## amorphous Al2O3 with 7.2 OH per 100 Å² of surface, MoOF4 adsorbed on a full inhibitor layer of aniline (bound by aniline + OH* → C6H6N* + H2O; 4.5 per nm²), less one molecule per cell,, simulation cell cross-section 1.11 nm²
optB88-vdW//r²SCAN+rVV10 results
remark: not checked against measurements; one patch of a glass that a learned potential made; the adsorbed precursor has a lower state, perhaps behind a barrier; the slab has a lower form
molecular adsorption energy (negative if bound): -1.21 eV

## trimethylsilylated α-cristobalite SiO2(101) (2.4 OSiMe3/nm², 2.4 OH/nm²), surface C atom (bonded to 3 H, and to Cl of the adsorbate; 0.4 Å below the adsorbate-free surface's top heavy atom) beside reacted ClF3 (split into CH3Cl (with CH3 from the slab, with no bond to the surface), CH3F (with CH3 from the slab, with no bond to the surface) and 2 × F (on Si)), 0.61 nm⁻² coverage
r²SCAN on r²SCAN+rVV10 geometries results
remark: one of several forms of this termination; other products may be lower
Bader charge of C (ground state): 0.09 e
Bader charge of C (with the core hole, counting its charge): -0.92 e

## overall reaction Ru(CH2CHCHCH2)(CO)3(g) + 4 HCOOH(g) → Ru(s) + 11 CO(g) + 7 H2(g)
RPBE//rev-vdW-DF2 results
remark: this method missed its lab check, putting depositions too far uphill
electronic reaction energy: 10.58 eV
reaction free energy with each gas at 1 bar (200 °C): 0.06 eV
reaction free energy with each gas at 1 bar (300 °C): -1.73 eV
reaction free energy with each gas at 1 bar (400 °C): -3.52 eV

## Cr adatom on a free-standing 1H-MoSe2 monolayer containing a single top-layer Se vacancy, adsorbed from above, 80-atom sheet supercell
r²SCAN+rVV10 results
highest filled level relative to the vacuum (on the atom's side): -5.06 eV
lowest empty level relative to the vacuum (on the atom's side): -4.50 eV

## clean Mo(110) surface versus an a-Ta2O5 surface with 4.7 OH groups per nm², initial uptake of MoCl5 after the inhibitor pyridine (100 Pa; a layer with a one-molecule gap in each cell wherever it stays), precursor partial pressure 10 Pa
transition-state theory on r²SCAN+rVV10 (no better than guessing on published processes) results
remark: this method missed its lab check on sticking probabilities; first steps on ideal surfaces, not a film's selectivity; one patch of a glass that a learned potential made; the slab has a lower form; this approach missed its lab check on selectivity; uptake on Mo(110) may be too high; uptake on Ta2O5 may be too high
log10 of the uptake rate on Mo(110) over that on Ta2O5 (250 °C): 0.0
log10 of the uptake rate on Mo(110) over that on Ta2O5 (400 °C): 0.0
log10 of the uptake rate on Mo(110) over that on Ta2O5 (550 °C): 0.0

## InGaZnO4 in a low-density amorphous state at 5.24 g/cm³, Ga atom (bonded to 4 O at 1.79 to 1.91 Å), quenched structure 8, no defects
LAK on r²SCAN geometries results
remark: such values missed their lab check; a learned potential made the glass
quadrupole coupling C_Q of ⁷¹Ga: -22.1 MHz

## oxidation of the Ge–H bond in the Ge cluster model GeH(GeH3)2-H by H2SO5 in aqueous solution, 3 additional explicit water molecules, 1 M preassociated etchant, single-step oxidation
ωB97M-V/C-PCM//B3LYP-D4 results
remark: this method missed its lab check; B3LYP-D4 and ωB97M-V disagree, so the saddle may be misplaced; probably too high, as this functional overestimates saddles with a long O-O bond; ωB97M-V's barriers for Ge and SiGe are far above those from measured etch rates
Gibbs energy barrier at 25 °C (largest rise from the reactants or any minimum reached first): 150.0 kJ/mol
log10 of the Eyring rate per bond in s⁻¹ (25 °C, 1 mol/L of preassociated etchant): -13.5

## gaseous VMe2, name: dimethylvanadium
B2GP-PLYP-D3(BJ)//ωB97X-D3(BJ) results
remark: not checked against measurements; spin-contaminated
vertical ionization energy: 7.56 eV

## CHNH* dissociation to CH* + NH* on Si-terminated TiSi2 (C54) (111)
optB88-vdW//rev-vdW-DF2 results
remark: not checked against measurements
reaction energy (each species adsorbed separately): -0.39 eV

## the aqueous equilibrium [Pb(H2O)6]²⁺ + C3H2O4²⁻ ⇌ [Pb(C3H2O4)(H2O)3] + 3 H2O, ligand, in any protonation state: malonate
LC-ωPBE-D3(BJ)/SMD//B3LYP-D4 with no outer waters results
remark: the same calculation in ωB97M-V/SMD missed its lab check; the method's mean absolute error on like measurements is 8.8 log units
log10 of the binding constant at 25 °C: 12.9

## Si-terminated (112) slab of tetragonal WSi2 with H substituted at one Si site 0.5 Å below the surface, H sits at the side of the vacancy, whose formation is included
BEEF-vdW on rescaled rev-vdW-DF2 geometries results
remark: the same calculation in rev-vdW-DF2 missed its lab check on pure metals; a whole plane shifted sideways, so it may depend on the slab's size
substitution energy (H taken from gaseous ½ H2, Si returned to solid Si): 0.79 eV
segregation energy (from the like site 4.4 Å deep, negative if this site is favored): -1.66 eV

## CHCOH adsorbed on Co(0001)
rev-vdW-DF2 results
zero-point energy change on adsorption: 0.06 eV
net Bader charge on the adsorbate: -0.67 e
work function change on adsorption (one adsorbate per 0.85 nm²): -0.21 eV
highest harmonic wavenumber of the adsorbate: 3559 cm-1